Computed values

1. OH-terminated amorphous HfO2 (6.7 OH nm⁻²), reaction O-H* + HfCp2Cl2 → O-Hf(C5H5)2Cl* + HCl (HfCp2Cl2 = dichlorobis(cyclopentadienyl)hafnium) at a full inhibitor layer of butanethiol (bound by BuSH + OH* → C4H9S* + H2O; 3.3 per nm²), less one molecule per cell,, 1.19 nm² periodic slab, gas held at 10 Pa: transition-state theory on optB88-vdW//r2SCAN+rVV10 (remark: not checked against measurements; from a constrained structure, not a true saddle; one patch of a glass that a learned potential made; with estimated vibrations) common logarithm of the forward reaction rate coefficient (per second, from the adsorbed state) at 250 °C 12.8, log10 of the fraction of impinging molecules that react at 250 °C 0.0
2. pristine Ru(0001), reaction [C3H8N]* + HfCp(NMe2)3 → NMe2* + [C3H8N]Hf(C5H5)(NMe2)2* (HfCp(NMe2)3 = (cyclopentadienyl)tris(dimethylamido)hafnium) at a full inhibitor layer of trimethylamine (bound by NMe3 → C3H8N* + ½ H2; 3.2 per nm²), 1.57 nm² periodic slab, gas held at 10 Pa: transition-state theory on rev-vdW-DF2//r2SCAN+rVV10 (remark: not checked against measurements; an unconfirmed saddle; with estimated vibrations) common logarithm of the forward reaction rate coefficient (per second, from the adsorbed state) at 250 °C -14.6
3. OH-terminated amorphous SiO2 (4.1 OH nm⁻²), reaction WF6 → WF5* + F* at a full inhibitor layer of acetic acid (bound by AcOH + OH* → C2H3O2* + H2O; 3.4 per nm²), 1.45 nm² periodic slab, gas held at 10 Pa: transition-state theory on ωB97M-V//r2SCAN+rVV10 (remark: not checked against measurements; one patch of a glass that a learned potential made; the slab has a lower form; with estimated vibrations) common logarithm of the forward reaction rate coefficient (per second, from the adsorbed state) at 400 °C 3.4
4. bare TiN(100), reaction [C5H7O2]* + RuCp2 → C5H5* + [C5H7O2]Ru(C5H5)* (RuCp2 = bis(cyclopentadienyl)ruthenium) at a full inhibitor layer of acetylacetone (enol) (bound by Hacac → C5H7O2* + ½ H2; 3.4 per nm²), 1.78 nm² cell, gas at 10 Pa: transition-state theory on optB88-vdW//r2SCAN+rVV10 (remark: not checked against measurements; from a constrained structure, not a true saddle; with estimated vibrations) common logarithm of the forward reaction rate coefficient (per second, from the adsorbed state) at 250 °C -45.3
5. amorphous Si3N4 with 4.3 NH2 and 4.3 NH per nm², reaction [CHO2]* + Ru(EtCp)2 → EtCp* + [CHO2]Ru(EtCp) (Ru(EtCp)2 = bis(ethylcyclopentadienyl)ruthenium) at a full inhibitor layer of HCOOH (bound by HCOOH + NH2* → CHO2* + NH3; 4.3 per nm²), 1.16 nm² cell, gas at 10 Pa: transition-state theory on HSE06-D3(BJ)//r2SCAN+rVV10 (remark: not checked against measurements; a higher saddle may lie on the way; from a constrained structure, not a true saddle; its edge-sharing tetrahedra may be unusually reactive; one patch of a glass that a learned potential made; the slab has a lower form; with estimated vibrations) common logarithm of the forward reaction rate coefficient (per second, from the adsorbed state) at 250 °C -30.1
6. OH-terminated amorphous Al2O3 (7.2 OH nm⁻²), reaction C4H12NSi* + H2O → C4H13NOSi + H* at a full inhibitor layer of bis(dimethylamino)dimethylsilane (bound by SiMe2(NMe2)2 + H* → SiC4H12N* + C2H7N; 1.8 per nm²), 1.11 nm² periodic slab, gas held at 10 Pa: transition-state theory on optB88-vdW//r2SCAN+rVV10 (remark: r2SCAN+rVV10 missed its lab check on layers' densities and losses; a higher saddle may lie on the way; one patch of a glass that a learned potential made; the slab has a lower form; with estimated vibrations) common logarithm of the forward reaction rate coefficient (per second, from the adsorbed state) at 250 °C -4.3
7. Si(100)-(2×1), with one H on each dimer atom, reaction Si-H* + SiH4 → Si-SiH3* + H2, 1.18 nm² cell, gas at 10 Pa: transition-state theory on optB88-vdW//r2SCAN+rVV10 (remark: r2SCAN+rVV10 missed its lab check on sticking probabilities; with estimated vibrations) common logarithm of the forward reaction rate coefficient (per second, from the adsorbed state) at 250 °C -12.4
8. pristine Mo(110), reaction MoO2Cl2 → MoOCl2* + O* at a full inhibitor layer of ethanol (bound by EtOH → C2H5O* + ½ H2; 5.9 per nm²), 1.54 nm² periodic slab, gas held at 10 Pa: transition-state theory on rev-vdW-DF2//r2SCAN+rVV10 (remark: not checked against measurements; from a constrained structure, not a true saddle; the adsorbed precursor is ionized, so this holds only at about one per cell; the inhibitors move aside, over an unknown barrier; the rate leaves out the wait in a deeper state, so may be far too fast; the top may be a constrained point on the way into the layer; with estimated vibrations) common logarithm of the forward reaction rate coefficient (per second, from the adsorbed state) at 400 °C 8.8
9. hydroxylated monoclinic ZrO2(-111), with 4.5 bridging OH per nm², reaction [C6H5N]H* + Ru(EtCp)2 → [C6H5N]Ru(EtCp)* + EtCpH (Ru(EtCp)2 = bis(ethylcyclopentadienyl)ruthenium) at a full inhibitor layer of aniline (bound by aniline + OH* → C6H6N* + H2O; 2.3 per nm²), less one molecule per cell,, 1.33 nm² cell, gas at 10 Pa: transition-state theory on ωB97M-V//r2SCAN+rVV10 (remark: not checked against measurements; with estimated vibrations) common logarithm of the forward reaction rate coefficient (per second, from the adsorbed state) at 250 °C -20.3
10. OH-terminated amorphous Ta2O5 (4.7 OH nm⁻²), reaction MoCl5 → MoCl4* + Cl* at a full inhibitor layer of aniline (bound by aniline + OH* → C6H6N* + H2O; 3.9 per nm²), less one molecule per cell,, 1.27 nm² periodic slab, gas held at 10 Pa: transition-state theory on rev-vdW-DF2//r2SCAN+rVV10 (remark: not checked against measurements; an unconfirmed saddle; one patch of a glass that a learned potential made; the adsorbed precursor is ionized, so this holds only at about one per cell; the slab has a lower form; with estimated vibrations) common logarithm of the forward reaction rate coefficient (per second, from the adsorbed state) at 400 °C 6.8
11. pristine Cu(111), reaction HfCl4 → HfCl3* + Cl* at a full inhibitor layer of hexafluoroacetylacetone (enol) (bound by Hhfac → C5HO2F6* + ½ H2; 2.7 per nm²), 1.48 nm² periodic slab, gas held at 10 Pa: transition-state theory on rev-vdW-DF2//r2SCAN+rVV10 (remark: not checked against measurements; from a constrained structure, not a true saddle; the inhibitors move aside, over an unknown barrier; the top may be a constrained point on the way into the layer; with estimated vibrations) common logarithm of the forward reaction rate coefficient (per second, from the adsorbed state) at 250 °C 3.9
12. bare W(110), reaction [C4H7O]* + HfCp(NMe2)3 → NMe2* + [C4H7O]Hf(C5H5)(NMe2)2* (HfCp(NMe2)3 = (cyclopentadienyl)tris(dimethylamido)hafnium) at a full inhibitor layer of butanal (bound by butanal → C4H7O* + ½ H2; 4.0 per nm²), 1.48 nm² cell, gas at 10 Pa: transition-state theory on rev-vdW-DF2//r2SCAN+rVV10 (remark: not checked against measurements; from a constrained structure, not a true saddle; with estimated vibrations) common logarithm of the forward reaction rate coefficient (per second, from the adsorbed state) at 250 °C -35.1